First-principles data

Calculations on Ca2AlBiO6 (space group I4/m) with AK13 yield a calculated energy gap of 2.13 eV.

Calculations on Ta2Nb2CN (space group P3m1) (+2% biaxial strain in the (0001) plane) with MS-PBEl yield a calculated energy gap of 0.00 eV.

With HSE12, we obtain for Mg4SSeTe2 (space group P3m1) a calculated energy gap of 2.87 eV.

Calculations on ThSi2-type YSi2 (+3% uniaxial strain along [100]) with r²SCAN yield a calculated energy gap of 0.00 eV. Experimentally, unstrained YSi2 (phase not stated) has a band gap of 0 eV (metallic, no gap).

Calculations on CaMgRh2N2 (space group P4/mmm) with HSEsol yield a calculated energy gap of 0.00 eV.

Calculations on HfZr2Se3Te3 (space group P3m1) with HSE06+D3(BJ) yield a calculated energy gap of 0.00 eV.

With SG4, we obtain for CsLiSnBr4Cl2 (space group C2) a calculated energy gap of 2.25 eV.

With HSE06, we obtain for Sb3AlN3As (space group Pm) a calculated energy gap of 0.00 eV.

Calculations on CuAl2-type In2Cu (space group I4/mcm) with SCAN yield a calculated energy gap of 0.00 eV.

Calculations on RuCuAl6 (space group Fm-3m) with HSE06 yield a calculated energy gap of 0.00 eV.

With WC, we obtain for Hf4Al (space group I4/m) a calculated energy gap of 0.00 eV.

With HSE12s, we obtain for PdGe2 (space group Pnnm) a calculated energy gap of 0.00 eV.